| crystal | case | method | remark | result |
|---|---|---|---|---|
| methylated a-SiO₂ (SiOCH model) with 2.8 Si-CH₃ and 1.4 OH per nm² | reaction O-H* + PCl3 → O-PCl2* + HCl, 1.45 nm² periodic slab model | r²SCAN+rVV10 | this method missed its lab check on barriers; one patch of a glass that a learned potential made; the slab may have a lower form | transition-state energy relative to the adsorbed state 1.41 eV; transition-state energy referenced to the reactants at infinite separation 0.90 eV |
| Si(100)-(2×1), with one Cl on each dimer atom | etch step (*Si)2SiCl2 + HF(g) → (*Si)SiCl2F + *SiH (HF breaking the Si-Si back bond; once the site has reacted with 1 Cl2), 1.18 nm² cell | HSE06-D3(BJ)//r²SCAN+rVV10 | r2SCAN+rVV10 missed its lab check on barriers; includes the strain of a crowded layer | ΔE‡ relative to the adsorbed reactants 1.25 eV; ΔE‡ measured from the separated reactants 1.11 eV; reverse activation barrier 2.71 eV; overall energy barrier (largest rise from any state to a later one) 1.25 eV |